With DFT (PBE), we obtain for CdMg2PI2Cl (P4/mmm, #123) (+1% [001] uniaxial strain) a mean transverse strain ε_trans of -0.187 %.

Calculations on Hf3CN2 (P-3m1, #164) (+2% [0001] uniaxial strain) with DFT (LDA) yield a mean transverse strain ε_trans of -0.524 %.

With DFT (LDA), we obtain for SnSi5C6 (P3m1, #156) (+1.5% [11-20] uniaxial strain) a mean transverse strain ε_trans of -0.251 %.

Calculations on Ga4N3As (P3m1, #156) (+1.5% [1-100] uniaxial strain) with DFT (LDA) yield a mean transverse strain ε_trans of -0.403 %.

With DFT (PBE), we obtain for Pb6SnSe7 (I4/mmm) (+2% uniaxial strain along [001]) a mean transverse strain ε_trans of -0.185 %.

With PBE+D3(BJ), we obtain for In4TeSe2S (P3m1, #156) (-1.2% [1-100] uniaxial strain) a mean transverse strain ε_trans of 0.336 %.

With DFT (PBEsol), we obtain for GeSi5C6 (P3m1, #156) (+1.5% [11-20] uniaxial strain) a mean transverse strain ε_trans of -0.234 %.

With DFT (PBEsol), we obtain for Sc3In2N5 (R-3m) (+2% uniaxial strain along [0001]) a mean transverse strain ε_trans of -0.374 %.

Calculations on ZrCdCSe (P3m1, #156) (-2% [0001] uniaxial strain) with DFT (PBE) yield a mean transverse strain ε_trans of 0.358 %.

With DFT (PBE), we obtain for Al3AsSb2 (P-4m2, #115) (+2.25% [001] uniaxial strain) a mean transverse strain ε_trans of -0.691 %.

Calculations on Mo3CrS4Se4 (P3m1) (-1.6% uniaxial strain along [11-20]) with rVV10 yield a mean transverse strain ε_trans of 0.367 %.

Calculations on the vanadium hafnium tantalum carbide VHfTaC3 (P-3m1, #164) (-1.6% [0001] uniaxial strain) with DFT (PBE) yield a mean transverse strain ε_trans of 0.389 %.

With DFT (PBEsol), we obtain for tetragonal TBCCO-2201 (-1% [001] uniaxial strain) (remark: doubtful) a mean transverse strain ε_trans of 0.382 %.

Calculations on iridium ditelluride (P-3m1, #164) (+1.5% [11-20] uniaxial strain) with PBE+D3(BJ) yield a mean transverse strain ε_trans of -0.564 %.

Calculations on PtNiAl3 intermetallic (P3m1, #156) (-0.8% [1-100] uniaxial strain) with DFT (PBE) yield a mean transverse strain ε_trans of 0.217 %.

Calculations on MoNbSSe3 (P3m1, #156) (+1% [1-100] uniaxial strain) with PBE+D3(BJ) yield a mean transverse strain ε_trans of -0.198 %.

Calculations on GeBi3SbTe7 (P3m1) (+2.4% uniaxial strain along [11-20]) with rev-vdW-DF2 yield a mean transverse strain ε_trans of -0.773 %.

Calculations on GaIn2SeS3 (P3m1, #156) (+3% [11-20] uniaxial strain) with r²SCAN+D3(BJ) yield a mean transverse strain ε_trans of -1.334 %.

Calculations on Sn2GeSi (P3m1, #156) (+3% [0001] uniaxial strain) with DFT (PBE) yield a mean transverse strain ε_trans of -0.920 %.

With DFT (PBE), we obtain for the hafnium niobium oxide Hf3NbO8 (I-42m, #121) (-1.5% [001] uniaxial strain) a mean transverse strain ε_trans of 0.168 %.

Calculations on AgCuSe (P4/nmm) (+1% uniaxial strain along [110]) with DFT (PBEsol) yield a mean transverse strain ε_trans of -0.435 %.

Calculations on the gallium aluminum nitride Ga3AlN4 (P3m1, #156) (-0.75% [0001] uniaxial strain) with DFT (PBE) yield a mean transverse strain ε_trans of 0.141 %.

Calculations on ZnSnAsSb (R3m) (+1% uniaxial strain along [1-100]) with DFT (PBEsol) yield a mean transverse strain ε_trans of -0.261 %.

Calculations on the cadmium tin sulfide CdSnS3 (R3m, #160) (+3% [1-100] uniaxial strain) with PBE+D3(BJ) yield a mean transverse strain ε_trans of -1.006 %.

Calculations on 8H-carborundum (+1.5% [11-20] uniaxial strain) with DFT (PBE) yield a mean transverse strain ε_trans of -0.219 %.

With rev-vdW-DF2, we obtain for Sc2Ge2Te5 (P-3m1, #164) (-1.5% [1-100] uniaxial strain) a mean transverse strain ε_trans of 0.344 %.

Calculations on hexagonal boron nitride (-2% [11-20] uniaxial strain) with rev-vdW-DF2 yield a mean transverse strain ε_trans of 0.170 %.

Calculations on the gallium aluminum phosphide GaAlP2 (P-4m2, #115) (-0.75% [001] uniaxial strain) with DFT (PBEsol) yield a mean transverse strain ε_trans of 0.248 %.

Calculations on the hafnium nitride Hf8N5 (P-4m2, #115) (+3.6% [001] uniaxial strain) with DFT (r2SCAN) yield a mean transverse strain ε_trans of -0.757 %.

Calculations on VAsBr (P3m1, #156) (-2% [1-100] uniaxial strain) with PBE+D3(BJ) yield a mean transverse strain ε_trans of 0.512 %.

Calculations on 2H-copper indium oxide (P63/mmc, #194) (+2% [0001] uniaxial strain) with DFT (PBEsol) yield a mean transverse strain ε_trans of -0.810 %.

With DFT (PBE), we obtain for wurtzite gallium mononitride (-1% [11-20] uniaxial strain) a mean transverse strain ε_trans of 0.231 %.